When thallium manganese plutonium oxide (Tl4MnPu3O12) in Im-3m, #229 is calculated with r2SCAN+U, the modulus of the Mn atomic spin moment with SO coupling is 4.31 Bohr magnetons, the modulus of the Pu atomic spin moment with SO coupling is 1.96 Bohr magnetons, the modulus of the O atomic spin moment with SO coupling is 0.11 Bohr magnetons and the total spin magnetic moment with spin-orbit coupling is 10.64 μB per formula unit.
We ran r2SCAN on intermetallic Co5Pt7 in Cm, #8 and found that its plasma energy is 4.71 eV, its root-mean-square Fermi velocity is 4.40 ×10⁵ m/s, its interconnect figure of merit ρλ is 12.1 ×10⁻¹⁶ Ω m², its min. plasma freq. is 4.04 eV, its plasma frequency along the direction where it is highest is 5.03 eV and its ρ × λ (best axis) is 10.7 ×10⁻¹⁶ Ω m².
When intermetallic SrPtZnAl in R3m, #160 is calculated with r2SCAN, the Fermi-level DOS projected onto Sr 4d orbitals (per eV per Sr atom) is 0.38, the Fermi-level DOS projected onto Pt 5d orbitals (per eV per Pt atom) is 0.15, the Fermi-level DOS projected onto Zn 3d orbitals (per eV per Zn atom) is 0.008 and the Fermi-level DOS projected onto Al 3p orbitals (per eV per Al atom) is 0.45.
We ran r2SCAN on Y2Pd4GeSi3 in P-4m2, #115 and found that its plasma energy is 5.09 eV, its root-mean-square Fermi velocity is 6.10 ×10⁵ m/s, its interconnect figure of merit ρλ is 12.1 ×10⁻¹⁶ Ω m², its min. plasma freq. is 3.67 eV, its plasma frequency along the direction where it is highest is 5.67 eV and its ρ × λ (best axis) is 9.93 ×10⁻¹⁶ Ω m².